DFT results

Hf2CuGe2 (C2/m) was studied in LDA, where its density of electronic states g(E) within roughly 0.2 eV on either side of the Fermi level equals 0.424 states/eV per atom.

Within LDA, a hafnium-for-titanium substitution (Hf_Ti) (site 2 of 4) in Ti4ZnGa11 (P4mm) (with 25% hafnium) is found to have a density of electronic states g(E) within roughly 0.4 eV on either side of the Fermi level of 0.283 states/eV per atom.

Within r²SCAN, CdTiN2 (Pna21) is found to have a volume per atom of 14.0 Å3/atom.

Within LDA, Pt substituting for Ni in HfNiSi2 (P4/nmm) (1 in 8) is found to have a density of electronic states g(E) within roughly 0.4 eV on either side of the Fermi level of 0.585 states/eV per atom.

Sc4Co2Cu (R-3m) was studied in r²SCAN, where its a equals 4.433 Å, its c-axis length equals 21.28 Å, its ρ_calc equals 4.969 g/cm^3, its average nearest-neighbor distance equals 2.665 Å and its min. internuclear distance equals 2.649 Å.

Sc6Mn3AlGa2C3 (C2/m) was studied in WC, where its calculated energy band gap equals 0.00 eV.

Within SOGGA, the (001) face of Ir2PtGe4 (C2/m) (5.6 Å thick film) (remark: doubtful: it includes the strain energy of another functional's geometry) is found to have a specific surface energy of 1.51 J m⁻².

Within r²SCAN, CaPbS2 (P4/mmm) is found to have a stiffness matrix element C44 of 23.37 GPa, a VRH Poisson's ratio of 0.254, an isotropic aggregate V_P of 4.517 km s⁻¹, a transverse sound velocity v_t of the polycrystalline aggregate of 2.595 km s⁻¹ and a Debye temperature derived from elastic moduli of 292.9 K.

A bromine-for-selenium substitution (Br_Se) in TaMoS3Se (R3m) (1 out of 4) was studied in OFR2, where its density of electronic states g(E) within roughly 0.4 eV on either side of the Fermi level equals 0.425 states/eV per atom.

Within HSE06, the (100) surface of TaGa2Al (I4/mmm) (11.4 Å film) (remark: doubtful: it includes the strain energy of another functional's geometry) is found to have a specific surface energy of 1.78 J m⁻².

Within PET-OMAD-S (machine-learned potential), the (010) face of GaAlSSe2 (Cc) (5.7 Å thick film) is found to have a specific surface energy of 0.35 J m⁻².

Within SG4, ScZr5Ru4 (P4/mmm) is found to have a density of electronic states g(E) within roughly 0.2 eV on either side of the Fermi level of 0.857 states/eV per atom.

A (11-20) film of NiAuIn2 (about 8 Å thick) was studied in HSE06, where its vacuum work function equals 4.19 eV.

Within MACE-MPA-0 (machine-learned potential), La3Co2Ga3 (C2/m) is found to have a formation energy of -0.51 eV/atom.

Within HISS, the (010) face of Sn2Si5C (Cm) (3.9 Å thick film) is found to have a calculated direct gap E_g,dir of 1.111 eV.

Within optB86b-vdW, InGaPSb (P3m1) is found to have a calculated electronic gap between occupied and empty levels of 0.000 eV.